Calculations on W4Ir5Ga (P4/mmm) with r2SCAN yield a NN Ir–Ga separation of 2.65 Å and a NN W–Ir separation of 2.72 Å.

With r2SCAN, we obtain for HfZrTiNi2Pd2As4 (Pm) a NN Ni–As separation of 2.34 Å, a NN Pd–As separation of 2.51 Å, a NN Hf–As separation of 2.65 Å, a NN Ti–As separation of 2.66 Å and a NN Zr–As separation of 2.70 Å.

Calculations on AlAtBr6 (P21) with r²SCAN+rVV10 yield a NN Al–Br separation of 2.27 Å and a NN At–Br separation of 2.60 Å.

With r2SCAN, we obtain for Nb4GaC2N (P-6m2) a NN Nb–C separation of 2.15 Å, a NN Nb–N separation of 2.31 Å and a NN Nb–Ga separation of 2.86 Å.

Calculations on Bi3In4S10 (P-1) with r2SCAN yield a NN In–S separation of 2.53 Å and a NN Bi–S separation of 2.58 Å.

With r2SCAN, we obtain for SnF3 (C2/c) a NN Sn–F separation of 1.94 Å.

With r2SCAN, we obtain for BaMg2ZnIn (I4mm) a NN Zn–In separation of 2.72 Å, a NN Mg–Zn separation of 2.86 Å and a NN Ba–In separation of 3.68 Å.

Calculations on BaHfRuO6 (P312) with r2SCAN yield a NN Ru–O separation of 1.92 Å, a NN Hf–O separation of 2.07 Å and a NN Ba–O separation of 2.71 Å.

Calculations on ordered Sr0.5Ca1.5Au (Pmc21) with r2SCAN yield a NN Ca–Au separation of 3.03 Å and a NN Sr–Au separation of 3.34 Å.

With r²SCAN+rVV10, we obtain for Tl3Dy2ErTe6 (C2/m) a NN Er–Te separation of 3.06 Å, a NN Dy–Te separation of 3.08 Å and a NN Tl–Te separation of 3.42 Å.

Calculations on Sc3Ti (Imm2) with r2SCAN yield a minimum Sc–Sc interatomic distance of 3.09 Å and a NN Sc–Ti separation of 3.09 Å.

With r²SCAN+U, we obtain for MgTiF5 (C2/c) a NN Ti–F separation of 1.90 Å and a NN Mg–F separation of 1.94 Å.

With r2SCAN, we obtain for Y2Ni3GaGe4 (P-4m2) a NN Ni–Ge separation of 2.31 Å, a NN Ga–Ge separation of 2.50 Å and a NN Y–Ge separation of 3.06 Å.

Calculations on FrBr4 (P21/c) with r²SCAN+rVV10 yield a minimum Br–Br interatomic distance of 2.43 Å and a NN Fr–Br separation of 3.65 Å.

With r²SCAN+rVV10, we obtain for K2BaCeBr8 (Pmmm) a NN Ce–Br separation of 2.89 Å, a NN K–Br separation of 3.23 Å and a NN Ba–Br separation of 3.24 Å.

With r2SCAN, we obtain for Nb5Zn (Cmmm) a minimum Nb–Nb interatomic distance of 2.76 Å and a NN Nb–Zn separation of 2.83 Å.

Calculations on Hf2CoCu (Fm-3m) with r2SCAN yield a NN Hf–Co separation of 2.77 Å and a NN Hf–Cu separation of 2.77 Å.

With r²SCAN+rVV10, we obtain for SrSnSb (P4/nmm) a NN Sn–Sb separation of 2.75 Å and a NN Sr–Sb separation of 3.28 Å.

Calculations on Th3P4-type Gd3S4 with r2SCAN yield a NN Gd–S separation of 2.81 Å.

With r2SCAN, we obtain for YFe4Sb2 (P42/mnm) a minimum Fe–Fe interatomic distance of 2.40 Å, a NN Fe–Sb separation of 2.65 Å and a NN Y–Sb separation of 3.12 Å.

Calculations on HfZrSnN (P-6m2) with r2SCAN yield a NN Hf–N separation of 2.23 Å, a NN Zr–N separation of 2.31 Å, a NN Hf–Sn separation of 3.03 Å and a NN Zr–Sn separation of 3.07 Å.

With r2SCAN, we obtain for K2N2SO5 (Pnma) a NN N–O separation of 1.28 Å, a minimum N–N interatomic distance of 1.29 Å, a NN S–O separation of 1.45 Å and a NN K–O separation of 2.83 Å.

With r2SCAN, we obtain for V2RhPt (Cmmm) a NN V–Pt separation of 2.69 Å and a NN V–Rh separation of 2.69 Å.

Calculations on SrHfNi10 (Pmmm) with r2SCAN yield a minimum Ni–Ni interatomic distance of 2.33 Å, a NN Hf–Ni separation of 2.64 Å and a NN Sr–Ni separation of 2.88 Å.